Calculated properties

1. Si(111) with a full monolayer of Cl, one bound to each top Si atom, Ru atom (in O2Ru; bonded to 2 O, and to Cl of the surface) of reacted RuO4 (split into ClO2Ru (with Cl from the slab, on Si) and 2 × O (on Si)), adsorbate coverage of 0.87 per nm²: r2SCAN ΔSCF on r2SCAN+rVV10 geometries (remark: not checked against measurements; other products may be lower; less sure for a transition metal in a compound) initial-state part of the Ru 3d5/2 shift (relative to Ru bonded to 4 O in gaseous RuO4) -4.49 eV
2. amorphous SiO₂ with a surface OH density of 4.1 nm⁻², Ru atom (bonded to 3 O of the surface) of the adsorbed product of the step O-H* + O-Ru(EtCp)* → (O)2Ru* + EtCpH (earlier: Ru(EtCp)(dmpd) binds at O-H and loses dmpd as Hdmpd; dmpd = 2,4-dimethylpentadienyl), adsorbate coverage of 0.69 per nm²: r2SCAN ΔSCF on r2SCAN+rVV10 geometries (remark: not checked against measurements; one small patch, and a learned potential made the glass; the surface is metastable, as it has a lower form; the product may have lower forms; about the mean of a spin-split line; functionals disagree widely; less sure for a transition metal in a compound) initial-state part of the Ru 3d5/2 shift (relative to Ru bonded to 10 C in gaseous Ru(EtCp)(dmpd)) 2.46 eV